Computed values

Calculations on a Zn atom (bonded to 4 O; 3.64 Å from the defect) at an O vacancy holding one H (charge -1; as H on metal; the missing O was bonded to 2 Ga and 1 Zn; nearest metals Zn at 1.6 Å, Ga at 1.8 Å, Ga at 1.9 Å, Zn at 3.2 Å and In at 3.3 Å) in amorphous-phase InGaZnO₄ with DFT (r2SCAN) (remark: such values missed their lab check; a learned potential made the glass; it may ionize in a larger cell; metals trap two of the electrons, and in HSE06 such forms are almost never as stable as charge +1; the sign means little, as η is near 1) yield a C_Q (e²qQ/h) of ⁶⁷Zn of 16.7 MHz and a η_Q of 0.98.
Calculations on a Zn atom (bonded to 4 O; to 5 O without the defect; 2.36 Å from the defect) at an O vacancy holding one H (charge +1; as H on metal; the missing O was bonded to 1 In and 3 Zn; nearest metals Zn at 1.8 Å, In at 2.1 Å, Zn at 2.4 Å, Zn at 2.4 Å and In at 3.6 Å) in a-In–Ga–Zn–O with cation ratio In:Ga:Zn = 5:1:6 with DFT (r2SCAN) (remark: such values missed their lab check; a learned potential made the glass) yield a C_Q (e²qQ/h) of ⁶⁷Zn of 26.7 MHz and a η_Q of 0.78.
Calculations on a Zn atom (bonded to 4 O; 3.81 Å from the defect) at interstitial H (charge -1; as H on metal; nearest metals Zn at 1.7 Å, In at 1.9 Å, Zn at 2.8 Å, Zn at 2.9 Å and Zn at 3.2 Å) in a-In–Ga–Zn–O with cation ratio In:Ga:Zn = 1:3:6 with HSE06 on r2SCAN geometries (remark: such values missed their lab check; a learned potential made the glass; usually not the lowest form at this charge) yield a C_Q (e²qQ/h) of ⁶⁷Zn of 19.8 MHz.
With HSE06 on r2SCAN geometries, we obtain for a Zn atom (bonded to 4 O; 3.95 Å from the defect) at an O vacancy holding one H (charge -1; as H on metal; the missing O was bonded to 3 Ga; nearest metals Ga at 1.5 Å, Ga at 1.6 Å, Ga at 2.1 Å, Ga at 2.7 Å and Ga at 3.4 Å) in amorphous In-Ga-Zn oxide (In:Ga:Zn = 1:4:1) (remark: such values missed their lab check; a learned potential made the glass; metals trap two of the electrons, and in HSE06 such forms are almost never as stable as charge +1) a C_Q (e²qQ/h) of ⁶⁷Zn of 25.3 MHz.
With LAK on r2SCAN geometries, we obtain for a Zn atom (bonded to 3 O and 1 H; to 4 O without the defect; 1.89 Å from the defect) at an O vacancy holding one H (charge +1; as H on metal; the missing O was bonded to 2 In and 1 Zn; nearest metals Zn at 1.9 Å, In at 1.9 Å, In at 2.1 Å, Zn at 3.4 Å and Zn at 3.5 Å) in amorphous indium-zinc oxide (1:1 In:Zn) (remark: such values missed their lab check; a learned potential made the glass) a C_Q (e²qQ/h) of ⁶⁷Zn of 35.7 MHz.
With LAK on r2SCAN geometries, we obtain for a Zn atom (bonded to 4 O at 1.93 to 2.03 Å) in a-In–Ga–Zn–O with cation ratio In:Ga:Zn = 1:1:2 (pristine structure from quench run 1) (remark: such values missed their lab check; a learned potential made the glass) a C_Q (e²qQ/h) of ⁶⁷Zn of 14.0 MHz.
Calculations on a Zn atom (bonded to 5 O; to 4 O without the defect; 3.70 Å from the defect) at interstitial H (charge -1; as H on metal; nearest metals Zn at 1.6 Å, Zn at 1.9 Å, In at 2.7 Å, Zn at 2.9 Å and Zn at 2.9 Å) in amorphous indium-zinc oxide (1:3 In:Zn) with HSE06 on r2SCAN geometries (remark: such values missed their lab check; a learned potential made the glass; usually not the lowest form at this charge; includes a lasting rearrangement of the glass) yield a C_Q (e²qQ/h) of ⁶⁷Zn of -24.3 MHz.
With LAK on r2SCAN geometries, we obtain for a Zn atom (neighbours O at 1.98, 2.01, 2.03 and 2.05 Å; nearest metal Zn at 3.14 Å; 2.38 Å from the defect) at interstitial H (charge +1; as a hydroxyl; nearest metals Zn at 2.3 Å, Zn at 2.4 Å, Zn at 2.4 Å, In at 2.5 Å and Ga at 3.0 Å) in amorphous In-Ga-Zn oxide (In:Ga:Zn = 4:2:3) (remark: such values missed their lab check; a learned potential made the glass) a C_Q (e²qQ/h) of ⁶⁷Zn of -14.0 MHz and a η_Q of 0.49.
Calculations on a Zn atom (bonded to 4 O at 1.92 to 2.18 Å) in a-In–Ga–Zn–O with cation ratio In:Ga:Zn = 5:1:3 (pristine structure from quench run 2) with HSE06 on r2SCAN geometries (remark: such values missed their lab check; a learned potential made the glass) yield a C_Q (e²qQ/h) of ⁶⁷Zn of 33.7 MHz.
Calculations on a Zn atom (bonded to 4 O; 3.43 Å from the defect) at an O vacancy holding one H (charge -1; as H on metal; the missing O was bonded to 2 In and 1 Ga; nearest metals In at 1.4 Å, In at 1.8 Å, Ga at 2.3 Å, Zn at 3.4 Å and Zn at 3.4 Å) in a-In–Ga–Zn–O with cation ratio In:Ga:Zn = 1:3:2 with LAK on r2SCAN geometries (remark: such values missed their lab check; a learned potential made the glass; metals trap two of the electrons, and in HSE06 such forms are almost never as stable as charge +1) yield a C_Q (e²qQ/h) of ⁶⁷Zn of 23.2 MHz.
With DFT (r2SCAN), we obtain for a Zn atom (bonded to 4 O; 2.82 Å from the defect) at an O vacancy (charge 0; the missing O was bonded to 4 Zn; nearest metals Zn at 1.7 Å, Zn at 1.9 Å, Zn at 2.1 Å, Zn at 2.8 Å and Zn at 2.9 Å) in amorphous In-Zn oxide (In:Zn = 1:5) (remark: such values missed their lab check; a learned potential made the glass; it may ionize in a larger cell) a C_Q (e²qQ/h) of ⁶⁷Zn of 32.0 MHz and a η_Q of 0.47.
Calculations on a Zn atom (bonded to 3 O and 1 H; to 4 O without the defect; 1.72 Å from the defect) at an O vacancy holding one H (charge +1; as H on metal; the missing O was bonded to 1 In, 1 Ga and 2 Zn; nearest metals Zn at 2.0 Å, Zn at 2.0 Å, In at 2.5 Å, Ga at 2.9 Å and Ga at 3.2 Å) in a-In–Ga–Zn–O with cation ratio In:Ga:Zn = 3:1:2 with HSE06 on r2SCAN geometries (remark: such values missed their lab check; a learned potential made the glass) yield a C_Q (e²qQ/h) of ⁶⁷Zn of -18.3 MHz.
With HSE06 on r2SCAN geometries, we obtain for a Zn atom (bonded to 4 O; to 5 O without the defect; 3.59 Å from the defect) at an O vacancy holding one H (charge +1; as H on metal; the missing O was bonded to 1 Ga and 3 Zn; nearest metals Zn at 1.7 Å, Zn at 1.8 Å, Zn at 2.6 Å, Ga at 3.2 Å and Ga at 3.2 Å) in amorphous gallium-zinc oxide (1:1 Ga:Zn) (remark: such values missed their lab check; a learned potential made the glass; includes a lasting rearrangement of the glass) a C_Q (e²qQ/h) of ⁶⁷Zn of 20.3 MHz.
With HSE06 on r2SCAN geometries, we obtain for a Zn atom (bonded to 4 O; to 5 O without the defect; 2.10 Å from the defect) at an O vacancy (charge +2; the missing O was bonded to 1 In, 1 Ga and 1 Zn; nearest metals Ga at 2.1 Å, Zn at 2.1 Å, In at 2.3 Å, In at 3.7 Å and In at 3.8 Å) in a-In–Ga–Zn–O with cation ratio In:Ga:Zn = 2:1:1 (remark: such values missed their lab check; a learned potential made the glass; the sign means little, as η is near 1) a C_Q (e²qQ/h) of ⁶⁷Zn of -18.0 MHz.
With r2SCAN with semicore states, we obtain for a Zn atom (bonded to 4 O at 1.91 to 2.06 Å) in amorphous In-Ga-Zn oxide (In:Ga:Zn = 10:1:1) (defect-free, quenched sample 3) (remark: such values missed their lab check; a learned potential made the glass; the sign means little, as η is near 1) a C_Q (e²qQ/h) of ⁶⁷Zn of -18.6 MHz.
With LAK on r2SCAN geometries, we obtain for a Zn atom (bonded to 4 O at 1.94 to 2.04 Å) in amorphous gallium-zinc oxide (5:1 Ga:Zn) (pristine structure from quench run 2) (remark: such values missed their lab check; a learned potential made the glass) a C_Q (e²qQ/h) of ⁶⁷Zn of -16.5 MHz.
Calculations on a Zn atom (bonded to 4 O; 3.80 Å from the defect) at an O vacancy holding one H (charge -1; as H on metal; the missing O was bonded to 1 In, 1 Ga and 2 Zn; nearest metals Zn at 1.6 Å, In at 1.6 Å, Zn at 2.1 Å, Zn at 2.4 Å and Ga at 2.9 Å) in a-In–Ga–Zn–O with cation ratio In:Ga:Zn = 1:1:4 with LAK on r2SCAN geometries (remark: such values missed their lab check; a learned potential made the glass; it may ionize in a larger cell; metals trap two of the electrons, and in HSE06 such forms are almost never as stable as charge +1) yield a C_Q (e²qQ/h) of ⁶⁷Zn of 19.5 MHz.
With DFT (r2SCAN), we obtain for a Zn atom (bonded to 4 O at 1.86 to 2.04 Å) in a-In–Ga–Zn–O with cation ratio In:Ga:Zn = 1:2:1 (pristine structure from quench run 4) (remark: such values missed their lab check; a learned potential made the glass; the sign means little, as η is near 1) a C_Q (e²qQ/h) of ⁶⁷Zn of 25.5 MHz and a η_Q of 0.91.
With DFT (r2SCAN), we obtain for a Zn atom (bonded to 4 O; 2.12 Å from the defect) at an O vacancy (charge +2; the missing O was bonded to 2 In, 1 Ga and 1 Zn; nearest metals Ga at 1.7 Å, Zn at 2.1 Å, In at 2.4 Å, In at 2.5 Å and In at 3.5 Å) in a-In–Ga–Zn–O with cation ratio In:Ga:Zn = 2:3:1 (remark: such values missed their lab check; a learned potential made the glass; includes a lasting rearrangement of the glass) a C_Q (e²qQ/h) of ⁶⁷Zn of 22.2 MHz and a η_Q of 0.69.
With DFT (r2SCAN), we obtain for a Zn atom (bonded to 4 O; 3.99 Å from the defect) at an O vacancy holding two H (charge 0; as two H on metals; the missing O was bonded to 2 Ga and 1 Zn; nearest metals Ga at 1.7 Å, Zn at 1.9 Å, Ga at 2.9 Å, Zn at 3.4 Å and Zn at 3.6 Å) in amorphous Ga-Zn oxide (Ga:Zn = 1:5) (remark: such values missed their lab check; a learned potential made the glass; includes a lasting rearrangement of the glass) a C_Q (e²qQ/h) of ⁶⁷Zn of 26.5 MHz and a η_Q of 0.47.